Q: What does r²SCAN give for an O atom (bonded to 1 Ga and 2 Zn; 3.27 Å from the defect) at interstitial H (charge +1; as a hydroxyl; nearest metals Ga at 2.4 Å, Zn at 2.7 Å, Zn at 2.9 Å, Zn at 2.9 Å and Ga at 3.1 Å) in low-density a-InGaZnO4 (ρ = 5.24 g/cm³) (remark: such values missed their lab check; a learned potential made the glass)?
A: The ¹⁷O QCC (C_Q) is 5.22 MHz and the electric-field-gradient (EFG) asymmetry η is 0.66.